crystal, space group, functional, remark, formation energy [eV/atom], experimental value
Cu3Mn, No. 65, PBEsol, not the ground state, 0.16, -
ordered InP0.25As0.75, No. 8, PBE+D3(BJ), -, -0.17, -
Ta2CN, No. 51, PBE, -, -0.78, -
RuSnSr2O6, No. 87, SevenNet-0 (machine-learned potential), -, -1.98, -
Mn2SbBi, No. 187, PET-OMat-S (machine-learned potential), -, 0.09, -
SnSSe, C2/m, rev-vdW-DF2, -, -0.38, -
SnGeSeTe, Pmm2, PBEsol, -, -0.21, -
CaMnFeBi2, I-4m2, PET-OMat-S (machine-learned potential), -, 0.04, -
rock-salt TaN, -, PET-MAD-S 1.6 (machine-learned potential), -, -0.98, TaN (hexagonal): formation enthalpy = -251 kJ/mol (298 K)
SnMoS4, P2/m, r2SCAN, doubtful: it includes the strain energy of another functional's geometry, -0.50, -
MoAs2, No. 139, PBE+D3(BJ), -, -0.05, -
WFe2Al, Fm-3m, PBEsol, not the ground state, -0.25, -